Computed values

HSE06, as a correction to r²SCAN+rVV10 run on Cl3 Ga7 H3 P7(001) slab [C2/m] finished: ionisation energy by HSE06 = 7.73 eV, electron affinity by HSE06 = 5.23 eV
HSE06, as a correction to r²SCAN+rVV10 run on Ba3 La1 Li3 O9 Sm2(110) slab [C2221] (remark: 4f levels left out) finished: ionisation energy by HSE06 = 4.45 eV, electron affinity by HSE06 = 0.06 eV
HSE06, as a correction to r²SCAN+rVV10 run on Bi9 Ca4 Cd1 O30 Sb1(0001) slab [P3] finished: ionisation energy by HSE06 = 8.90 eV, electron affinity by HSE06 at the most stable face = 6.44 eV
HSE06, as a correction to r²SCAN+rVV10 run on SrCrF4 (strontium chromium fluoride) [I4/mcm], (100) slab, against: Si finished: ionisation energy by HSE06 = 6.19 eV, electron affinity by HSE06 = 1.85 eV
HSE06, as a correction to r²SCAN+rVV10 run on scandium orthovanadate(001) slab [C2/m] (remark: from the mean of two faces 0.6 eV apart) finished: ionisation energy by HSE06 = 8.77 eV, electron affinity by HSE06 = 4.37 eV
HSE06, as a correction to r²SCAN+rVV10 run on Mg9Zn2O10(OH)F [R-3m], (0001) surface, against: CdTe finished: ionisation energy by HSE06 = 8.24 eV, electron affinity by HSE06 = 3.86 eV
HSE06, as a correction to r²SCAN+rVV10 run on NaLiTe (sodium lithium telluride) [Pnma], (100) slab, against: InP (remark: about 0.9 eV more on a face of like energy) finished: ionisation energy by HSE06 = 3.81 eV, electron affinity by HSE06 = 0.63 eV
HSE06, as a correction to r²SCAN run on dialuminum tritelluride(001) slab [I-42d] finished: ionisation energy by HSE06 = 6.11 eV, electron affinity by HSE06 = 3.01 eV
HSE06, as a correction to r²SCAN+rVV10 run on Al2 As2 Cs1 Ga1 Te2(001) slab [I-4m2] finished: ionisation energy by HSE06 = 1.40 eV, electron affinity by HSE06 at the most stable face = -0.33 eV
HSE06, as a correction to r²SCAN+rVV10 run on Zn3Ga8O3N8HF [Pmn21], (010) surface finished: ionisation energy by HSE06 = 8.67 eV, electron affinity by HSE06 at the most stable face = 6.19 eV
HSE06, as a correction to r²SCAN+rVV10 run on Ba1 Bi3 Na2 O13 Tc1(0001) slab [P-3] finished: ionisation energy by HSE06 = 9.45 eV, electron affinity by HSE06 at the most stable face = 6.71 eV
HSE06, as a correction to r²SCAN+rVV10 run on alpha-gallium oxide hydroxide(010) slab [Pnma] finished: ionisation energy by HSE06 = 8.67 eV, electron affinity by HSE06 at the most stable face = 3.00 eV
HSE06, as a correction to r²SCAN+rVV10 run on S4 Si1 W1(010) slab [Pca21], against: water finished: ionisation energy by HSE06 = 6.02 eV, electron affinity by HSE06 = 3.57 eV
HSE06, as a correction to r²SCAN+rVV10 run on Ge1 Mg1 O6 Te1(0001) slab [P-31c] finished: ionisation energy by HSE06 = 8.05 eV, electron affinity by HSE06 at the most stable face = 3.29 eV
HSE06, as a correction to r²SCAN run on Bi2 La2 Mg3 Ni1 O24 Sb2 Sr4 Ta2(011) slab [P-1], against: InP (remark: from the mean of two faces 1.0 eV apart; about 1.5 eV more on a face of like energy) finished: ionisation energy by HSE06 = 5.39 eV, electron affinity by HSE06 = 0.60 eV
HSE06, as a correction to r²SCAN run on Sm2MgZrO6 [P21/c], (11-2) surface, against: GaAs (remark: 4f levels left out) finished: ionisation energy by HSE06 = 7.63 eV, electron affinity by HSE06 = 1.58 eV
HSE06, as a correction to r²SCAN run on orthorhombic Y2TiO5 [Pnma], (210) surface, against: GaAs finished: ionisation energy by HSE06 = 7.30 eV, electron affinity by HSE06 = 2.11 eV
HSE06, as a correction to r²SCAN+rVV10 run on CsZn2AlTe4 (cesium zinc aluminum telluride) [Ima2], (100) slab finished: ionisation energy by HSE06 = 3.95 eV, electron affinity by HSE06 at the most stable face = 1.04 eV
HSE06, as a correction to r²SCAN+rVV10 run on Ba1 In2 Se6 Si1(100) slab [I422], against: water finished: ionisation energy by HSE06 = 6.30 eV, electron affinity by HSE06 = 3.57 eV
HSE06, as a correction to r²SCAN+rVV10 run on Cs2 Li4 Na1 Sb1 Te2(100) slab [P4/nmm] (remark: a learned potential puts a cut that couldn't be used 0.23 J/m² lower) finished: ionisation energy by HSE06 = 3.45 eV, electron affinity by HSE06 at the most stable face = 1.66 eV
HSE06, as a correction to r²SCAN+rVV10 run on Cl1 F2 In1(010) slab [Cmcm] finished: ionisation energy by HSE06 = 9.22 eV, electron affinity by HSE06 at the most stable face = 4.55 eV
HSE06, as a correction to r²SCAN+rVV10 run on ordered Mg0.8Cd0.2Te(310) slab [I4/m] finished: ionisation energy by HSE06 = 4.97 eV, electron affinity by HSE06 = 4.35 eV
HSE06, as a correction to r²SCAN+rVV10 run on Li4CdZnIn4Se4S6 [P21/m], (001) surface finished: ionisation energy by HSE06 = 7.28 eV, electron affinity by HSE06 = 4.87 eV
HSE06, as a correction to r²SCAN+rVV10 run on Ag1 Al1 B4 Cd4 F26(001) slab [P-1] finished: ionisation energy by HSE06 = 11.48 eV, electron affinity by HSE06 at the most stable face = 8.00 eV
HSE06, as a correction to r²SCAN+rVV10 run on Cu2 Se3 Si1(010) slab [Cc] finished: ionisation energy by HSE06 = 5.53 eV, electron affinity by HSE06 = 4.08 eV
HSE06, as a correction to r²SCAN+rVV10 run on CsYMgTe3 (cesium yttrium magnesium telluride) [Cmcm], (010) slab finished: ionisation energy by HSE06 = 3.28 eV, electron affinity by HSE06 at the most stable face = 0.87 eV
HSE06, as a correction to r²SCAN+rVV10 run on B2 Ba1 Ge1 O6(10-14) slab [R-3] finished: ionisation energy by HSE06 = 7.76 eV, electron affinity by HSE06 = 1.60 eV
HSE06, as a correction to r²SCAN+rVV10 run on YBiO4 (yttrium bismuth oxide) [I41/a], (112) slab, atoms: as cut finished: ionisation energy by HSE06 = 9.11 eV, electron affinity by HSE06 = 6.35 eV
HSE06, as a correction to r²SCAN+rVV10 run on CsBeAl2SbTe3 [C2221], (010) surface finished: ionisation energy by HSE06 = 1.52 eV, electron affinity by HSE06 at the most stable face = -0.39 eV
HSE06, as a correction to r²SCAN+rVV10 run on Cd5 F12 H2(001) slab [C2/m] finished: ionisation energy by HSE06 = 10.82 eV, electron affinity by HSE06 at the most stable face = 5.36 eV
HSE06, as a correction to r²SCAN+rVV10 run on S7 Se1 Si2 W2(010) slab [Pc], against: water finished: ionisation energy by HSE06 = 5.86 eV, electron affinity by HSE06 = 3.42 eV
HSE06, as a correction to r²SCAN+rVV10 run on Ge1 Li2 S2 Se2 Zn1(121) slab [C2] (remark: from the mean of two faces 0.3 eV apart; a learned potential puts a cut that couldn't be used 0.06 J/m² lower) finished: ionisation energy by HSE06 = 7.10 eV, electron affinity by HSE06 = 3.76 eV